{"formula": "C₁₂H₁₄O₂", "sg": "P1̄, triclinic", "xc": "r2SCAN+rVV10", "hole mass (at 2° from a) [m_e]": 2.1, "hole mass (at 12° from [01−1]) [m_e]": 23}
{"formula": "Pd₈PtZn₂", "sg": "C2/m, monoclinic", "xc": "r²SCAN", "interband ε2 (0.5 eV)": 104, "interband ε2 (0.75 eV)": 77, "interband ε2 (1 eV)": 59, "interband ε2 (1.25 eV)": 45, "interband ε2 (1.5 eV)": 35, "interband ε2 (2 eV)": 21}
{"formula": "NaCuPuTeSe₂", "sg": "P2₁/m, monoclinic", "xc": "r2SCAN+rVV10", "volume [Å³ per atom]": 26}
{"formula": "RbMgAsI₆", "sg": "P312, trigonal", "xc": "r2SCAN shifted to the HSE06 gap with spin–orbit coupling", "refractive index at long wavelengths": 2.26, "electronic permittivity": 5.11, "refractive index at 589 nm": 2.50, "birefringence at long wavelengths": 0.078, "birefringence at 589 nm": 0.134, "Abbe number": 5.8}
{"formula": "tin(II) tetrachloroaluminate", "sg": "C2/c, monoclinic", "xc": "r2SCAN+rVV10", "mean electron mass [electron masses]": 2.60}
{"formula": "NaTlNpCl₅", "sg": "C2/c, monoclinic", "xc": "r2SCAN+rVV10", "effective density of valence states at 300 K [per cm³]": 4.3e+20, "distance to the next valence band of its spin [eV]": 0.00, "distance to the valence top of the other spin [eV]": 2.33}
{"formula": "MgHf₂ZrN", "sg": "P4/mmm, tetragonal", "xc": "r²SCAN", "energy of formation [eV per atom]": -0.7}
{"formula": "monoclinic chromium trichloride", "xc": "r2SCAN+U+rVV10", "electron mass within layers [m_e]": 6.6, "electron density of states mass [m_e]": 4.6, "effective density of conduction states at 300 K [per cm³]": 2.5e+20, "distance to the next conduction band of its spin [eV]": 0.01, "distance to the conduction bottom of the other spin [eV]": 0.88, "hole mass [m_e]": 3.8}